Calculated properties

Calculations on ReSbO2F8 in P2_1/c, no. 14 with r2SCAN+rVV10 yield a me* (4° from [100]) of 25 m₀.